With GFN1-xTB (tight binding), we obtain for ordered Si0.5Ge0.5 (P21/m) ((001)-plane biaxial strain: -2%) (remark: doubtful: the gap is so narrow that the bands may be crossed or inverted) a calculated Eg of 0.1 eV. In the lab, Si0.5Ge0.5 (alloy, amorphous) shows an optical gap of 1.43 eV (film, hydrogenated a-Si,Ge:H, about 50 at.% Ge, magnetron sputtered, Tauc plot).
With HSE06@PBE, we obtain for In2AlP3 (P3m1) a calculated Eg of 1.9 eV.
Calculations on Co3Ni2Si10 (R-3m) ((11-20)-plane biaxial strain: -1.5%) with DFT (LDA) yield a calculated Eg of 0.0 eV.
With DFT (LDA), we obtain for In6AsPO8 (P23) (using the Li6AsPO8 cell parameters) a calculated Eg of 0.0 eV.
Calculations on Sc5AlN6 (R3) (using the Ga5AlN6 cell parameters) with DFT-PBEsol yield a calculated Eg of 3.1 eV.
Calculations on Ag2ZnSnS4 (I-42m) with DFT-HSE06 yield a calculated Eg of 1.2 eV.
Calculations on Be2YN2Cl (P-6m2) ((0001)-plane biaxial strain: -0.8%) with HSE06@PBE yield a calculated Eg of 2.2 eV.
Calculations on AlBN2 (P3m1) ((0001) biaxial strain, ε∥ = -2.4%, ε⊥ = 0) with HSE06@PBE yield a calculated Eg of 5.2 eV.
With AM05, we obtain for BaZrPI (R3m) a calculated Eg of 0.0 eV.
Calculations on WReS2Se2 (P-6m2) (+0.8% biaxial strain in the (11-20) plane) with PBE+D3(BJ) yield a calculated Eg of 0.0 eV.
Calculations on SiSn (F-43m) with optB88-vdW yield a calculated Eg of 0.4 eV.
With DFT-PBEsol, we obtain for ordered Ge2.5Si0.5N4 (F-43m) ((001)-plane biaxial strain: -3%) a calculated Eg of 1.7 eV.
With PW91, we obtain for hcp Mg (P63/mmc) (at 6 GPa) a calculated Eg of 0.0 eV. In experiments on Mg (hex, P63/mmc) at ambient pressure, the band gap is 0 eV (a metal, no gap).
Calculations on CsPbCl3 (I4/mcm) (using the CsPbBr3 cell parameters) with HSE06@PBE yield a calculated Eg of 3.3 eV.
With DFT-PBE, we obtain for Ta3Nb4VC4 (P3m1) a calculated Eg of 0.0 eV.
With DFT (LDA), we obtain for ordered Hf0.25Zr0.5Ti0.25Si2 (Cm) (under +6.75% shear between [001] and [010]) a calculated Eg of 0.0 eV.